Computed values

Crystal & Symmetry & System & Theory & Result \\
\hline
VCoGe & No. 194 & under biaxial strain of -2.4% in the (0001) plane, other dimensions fixed & r²SCAN & min. optical phonon freq. at Γ (imag. as negative) 26.49 1/cm \\
CsClF$_{6}$ & No. 148 & (0001) in-plane biaxial strain of +1.6% & r2SCAN+D3(BJ)-ATM & min. optical phonon freq. at Γ (imag. as negative) 58.90 1/cm; relative permittivity ε$_{r}$ (electronic contribution, averaged over directions) 2.403; orientationally averaged refractive index in the long-wavelength limit 1.550; optical birefringence (extraordinary minus ordinary) 0.021 \\
Ti$_{2}$VSi$_{6}$ & No. 21 & - & PBEsol & min. optical phonon freq. at Γ (imag. as negative) 129.8 1/cm; electron-phonon interaction constant lambda 0.227; average distance an electron travels between collisions at 300 K 14.18 nm \\
HfZr$_{3}$Pd$_{2}$ & No. 99 & pressurized to 8 GPa & PBEsol & min. optical phonon freq. at Γ (imag. as negative) 79.21 1/cm \\
CdAl$_{2}$Te$_{4}$ & No. 125 & - & PBEsol & min. optical phonon freq. at Γ (imag. as negative) -54.34 1/cm \\
Na2YbCl4 & I4/mmm & - & r²SCAN & min. optical phonon freq. at Γ (imag. as negative) -89.29 1/cm \\
MgVAsO$_{2}$F$_{8}$ & No. 8 & lattice parameters set to MgNbVO$_{2}$F$_{8}$ values & rVV10 & min. optical phonon freq. at Γ (imag. as negative) 51.89 1/cm \\
Rb2InBiI6 & R3, no. 146 & pressure: 1 GPa & LDA & min. optical phonon freq. at Γ (imag. as negative) 18.78 1/cm \\